DFT results

Crystal  Case  Method  Mean Bader charge of Si [e]  Mean Bader charge of Zr [e]  Mean Bader charge of Ce [e]  Mean Bader charge of O [e]
polar orthorhombic (Pca21) ZrO2 with Si on 3.12% of the cation sites and Ce on 3.12% of the cation sites  stress-free, one quasi-random Zr30SiCeO64 cell  r2SCAN+rVV10  3.28  2.69  2.41  -1.35